crystal, symmetry, functional, plasma frequency [eV], rms Fermi velocity [×10⁵ m/s], resistivity times mean free path [×10⁻¹⁶ Ω m²], lowest plasma frequency [eV], highest plasma frequency [eV], resistivity times mean free path along best axis [×10⁻¹⁶ Ω m²]
Mn3Pd5Sn2, R-3m, r2SCAN, 5.22, 6.53, 12.5, 4.45, 5.57, 11.0
V4CoIr3, I4/mmm, r2SCAN, 3.73, 2.98, 11.3, 3.09, 4.02, 9.55
ScTiBe2Si2, P-3m1, r2SCAN, 4.19, 4.96, 14.4, 3.88, 4.34, 13.2
TiAl3-type Pd3In, I4/mmm, r2SCAN, 5.89, 7.90, 11.4, 5.55, 6.52, 9.20
CaCu2, Imma, r2SCAN, 4.99, 7.05, 14.4, 4.47, 5.55, 11.7
La2Zn2Ga, Cmmm, r2SCAN, 3.98, 3.99, 13.6, 3.43, 4.76, 9.29
LaIrGa5, P4/mmm, r2SCAN, 4.84, 7.60, 16.7, 3.82, 5.28, 14.1
Ba2Sr3In4, P-3m1, r2SCAN, 2.59, 3.98, 30.8, 2.13, 3.34, 19.6